Computed values

formula; space group; case; theory; result
half-Heusler ZrRhSb; -; vacant Sb site (Vac_Sb), at the chemical potential limit most favorable to the defect; r2SCAN with HSE06 band edges; "formation energy with Fermi level at valence band top (charge +3) 4.16 eV; formation energy with Fermi level at valence band top (charge +2) 3.57 eV; formation energy with Fermi level at valence band top (charge +1) 3.22 eV; formation energy with Fermi level at valence band top (charge 0) 3.87 eV; formation energy with Fermi level at valence band top (charge -1) 4.68 eV; formation energy with Fermi level at valence band top (charge -2) 5.65 eV"
V2SiO5; Fddd; (011) slab, terminated by a half layer of V over O, from the bulk band edges; hybrid DFT (HSE06); electron affinity 3.40 eV